formula  symmetry  functional  CBM effective mass [m_e]
BaZnS₂O₈  #148  DFT-PBEsol  0.53